formula, space group, case, method, result
2H-BaCoO3, -, "neutral Co vacancy defect, 30-atom simulation cell", PBEsol, N(E) within ~0.4 eV of EF 0.482 states/eV per atom; spin polarization near the Fermi level -72.91 %; net magnetic moment of the simulation cell (spin only) 8.999 μB; largest local magnetic moment (spin contribution) 1.286 μB
TaNb3N4, "P-6m2, No. 187", "neutral antisite Ta on the Nb sublattice (site 2 of 2), 32-atom simulation cell", r2SCAN, N(E) within ~0.4 eV of EF 0.171 states/eV per atom